Computed values

(10-10)-oriented LaPdGa surface in No. 189, 6.2 Å slab
functional: hybrid DFT (HSE06)
remark: doubtful: it includes the strain energy of another functional's geometry
γ_surf: 1.10 J/m²

Mg3Au2In3Ge in No. 8
functional: hybrid DFT (HSE06)
V/N: 21.9 Å³/atom

RbNa2H3 in No. 71
functional: SOGGA
effective mass of electrons: 0.65 m_0

C15b MgYNi4, neutral missing magnesium atom, simulation box of 24 atoms
functional: DFT (r2SCAN)
density of electronic states g(E) within roughly 0.4 eV on either side of the Fermi level: 0.835 states/eV per atom

(001)-oriented Ca3MgIn surface in No. 63, 8.2 Å slab
functional: DFT (LDA)
density of electronic states g(E) within roughly 0.2 eV on either side of the Fermi level: 0.778 states/eV per atom

(010)-oriented Sc3InGaN5 surface in No. 44, 9.0 Å slab
functional: DFT-PBEsol
E_vac − E_CBM: 3.21 eV

SrCa2Te3 in No. 164, substitutional iodine impurity at the tellurium site (next to 3 Ca and 3 Sr), 1 out of 12
functional: r2SCAN+D3(BJ)
remark: doubtful: it includes the strain energy of another functional's geometry
substitution energy: 0.84 eV

ScCu2AlGa2 in No. 66
functional: PET-OMat-S (machine-learned potential)
bulk modulus B: 96 GPa

CaRhBi2 in No. 129, substitutional lead impurity at the bismuth site (8-fold site), 1 out of 16
functional: DFT (r2SCAN)
lattice parameter along the a axis: 4.557 Å
cell parameter along the c axis: 9.912 Å
average distance from the dopant site to its 8 nearest neighbors: 3.348 Å
lattice volume change on a per-atom basis: -0.406 %

Cd7S6Se in R3m, neutral H interstitial, 42-atom cell
functional: hybrid DFT (HSE06)
remark: doubtful: the k-mesh, or the interpolation on it, may be too coarse
calculated largest energy gap near the Fermi level: 1.583 eV

CdI2 in No. 164, atomically thin sheet, 4L
functional: r2SCAN+D3(BJ)
valence band maximum below the vacuum level: 6.61 eV

(100)-oriented Ni5Sn surface in No. 65, 3.7 Å slab
functional: DFT (r2SCAN)
remark: doubtful: it includes the strain energy of another functional's geometry
γ_surf: 1.87 J/m²